Calculations on VAl2F4 in I4/mmm with PBEsol+DMFT yield a calculated E_g of 0.00 eV.
With DFT-PBEsol, we obtain for NaLa2AgTe4 in P2/m a Debye characteristic temperature from elastic data of 162.7 K.
With mTASK, we obtain for CdTiTeO6 in P312 (remark: doubtful) a hole effective mass m_h* harmonically averaged over directions of 1.620 m₀.
Calculations on CsRb3K2As2 in P3m1 (+2% uniaxial strain along [0001], other dimensions held) with DFT-PBEsol (remark: without LO-TO splitting) yield a highest-frequency Γ mode without LO–TO splitting of 126 1/cm.
With AM05, we obtain for Ba2Sr2Ag4Sb3As in Cm (remark: doubtful: it includes the strain energy of another functional's geometry) a mixing energy relative to BaSrAg2Sb2 and BaSrAg2As2 in the P-3m1 structure of 8.047 meV atom⁻¹.
With r2SCAN+rVV10, we obtain for SnPtS2Se2 in P-3m1 (-2% biaxial strain in the (0001) plane) a calculated smallest valence-to-conduction band gap at the same k-point of 1.658 eV.
With HISS+SOC, we obtain for TiPdAuIn in F-43m a calculated E_g of 0.00 eV.
With LAK, we obtain for Mg2Cd2Hg2TeS5 in C2 (-1.5% uniaxial strain along [010]) a calculated E_g of 1.36 eV.